* WHfS4 in P-6m2: LDA (remark: doubtful) average DOS within approximately ±0.2 eV of the Fermi level 0.158 states/eV per atom
* MnFeGe4 in I422, +1% biaxial strain in the (100) plane: PBE average DOS within approximately ±0.2 eV of the Fermi level 0.525 states/eV per atom, spin polarisation in the vicinity of the Fermi level -28.47 %, max. atomic spin moment m_s 1.744 μ_B
* WTiO4 in P-6m2: r2SCAN+D3(BJ)-ATM (remark: doubtful) average DOS within approximately ±0.2 eV of the Fermi level 0.142 states/eV per atom
* TiTaSiGe in Pmmm: LDA average DOS within approximately ±0.2 eV of the Fermi level 0.477 states/eV per atom
* HgMgSeTe in P4/mmm: PBEsol average DOS within approximately ±0.2 eV of the Fermi level 0.273 states/eV per atom, ⟨v_F⟩ 7.666 10⁵ m/s
* TiWC in P3m1: MS2 average DOS within approximately ±0.2 eV of the Fermi level 0.274 states/eV per atom, ⟨v_F⟩ 2.247 10⁵ m/s
* TaRu3 in Pm-3m: LDA average DOS within approximately ±0.2 eV of the Fermi level 1.059 states/eV per atom, ⟨v_F⟩ 5.055 10⁵ m/s
* Hf2Hg in I4/mmm: AM05 average DOS within approximately ±0.2 eV of the Fermi level 0.760 states/eV per atom, ⟨v_F⟩ 3.844 10⁵ m/s
* CsGaOSe in Pmm2: rSCAN average DOS within approximately ±0.2 eV of the Fermi level 0.147 states/eV per atom
* Cu3Mg2CdSb4 in P-42m, P = 6 GPa: PBEsol average DOS within approximately ±0.2 eV of the Fermi level 0.344 states/eV per atom
* LaNiHgSi in Cmmm: PBE average DOS within approximately ±0.2 eV of the Fermi level 0.677 states/eV per atom
* CaPd2P2 in I4/mmm: r2SCAN average DOS within approximately ±0.2 eV of the Fermi level 0.350 states/eV per atom
* Pt3PdGeSi3 in Pm, -1.5% biaxial strain in the (100) plane: r2SCAN average DOS within approximately ±0.2 eV of the Fermi level 0.236 states/eV per atom, elastic strain energy 5.782 meV/atom, ⟨σ_∥⟩ (tension positive) -4.082 GPa
* Na3Bi2 in C2/c, ε_[100] = -2.4%, uniaxial: r2SCAN (remark: doubtful) average DOS within approximately ±0.2 eV of the Fermi level 0.279 states/eV per atom
* NbSSe in P-6m2: r2SCAN average DOS within approximately ±0.2 eV of the Fermi level 0.866 states/eV per atom
* Ti3Nb2N5 in R-3m, -1.2% biaxial strain in the (10-10) plane: PBE average DOS within approximately ±0.2 eV of the Fermi level 0.403 states/eV per atom, elastic strain energy 5.151 meV/atom, ⟨σ_∥⟩ (tension positive) -6.759 GPa